First-principles data

Ti2RuPt (P4/mmm, No. 123)
functional: DFT-r2SCAN
quadrupole coupling size (Ru): 17.9 MHz
highest NQR line (Ru): 5.38 MHz

C18H12CuN2O2 (P2_1/c, No. 14)
functional: r²SCAN+rVV10
electrons per atom (filled shells, C 2p): 2.7
band centre from the valence band top (filled shells, C 2p): -5.50 eV
electrons per atom (filled shells, O 2p): 4.8
band centre from the valence band top (filled shells, O 2p): -4.01 eV

SrCu4In2 (I4/mcm, No. 140)
functional: DFT-r2SCAN
volume: 18.5 Å³/atom

La2Zn6Ga3 (P-62m, No. 189)
functional: DFT-r2SCAN
interband ε2 (0.5 eV): 79
interband ε2 (0.75 eV): 42
interband ε2 (1 eV): 30
interband ε2 (1.25 eV): 21
interband ε2 (1.5 eV): 27
interband ε2 (2 eV): 25

LaRh2Bi2 (P2_1/m, No. 11)
functional: DFT-r2SCAN
field gradient Vzz (La): -3.95 ×10²¹ V/m²
field gradient's asymmetry (La): 0.70
quadrupole coupling size (La): 19.7 MHz
highest NQR line (La): 4.00 MHz

FrTlCl3 (R-3)
functional: r²SCAN+rVV10 shifted to the HSE06 gap
refractive index at long wavelengths: 2.06
electronic permittivity: 4.25
refractive index at 589 nm: 2.79
birefringence at long wavelengths: 0.015
birefringence at 589 nm: 0.105
onset of direct absorption at 1 per μm: 2.24 eV

CaIrSi2 (Cmcm, No. 63)
functional: DFT-r2SCAN
mean interband ε2 from 800 to 2500 nm: 22

Bi3O4At (P4/mmm)
functional: DFT-HSE06
calculated band gap: 1.25 eV

CrCoRuAl (F-43m, No. 216)
functional: DFT-r2SCAN
energy above hull: 63 meV/atom
cohesive energy: 4.82 eV/atom
density: 7.97 g/cm³

Tl6AtBr5 (C2/m, No. 12)
functional: r²SCAN+rVV10
electron effective mass: 0.32 m_e

LaPd2Al5 (Immm, No. 71)
functional: DFT-r2SCAN
permittivity at 633 nm (ε1): 2.5
permittivity at 633 nm (ε2): 25

FePdPt4 (P4/mmm)
functional: DFT-r2SCAN
remark: metallic, and in good metals electrons carry most of the heat
bulk over shear modulus: 3.18
longitudinal sound speed: 4.35 km/s
transverse sound speed: 2.05 km/s
mean sound speed: 2.30 km/s
Debye temperature: 279 K
minimum lattice thermal conductivity: 0.78 W/(m K)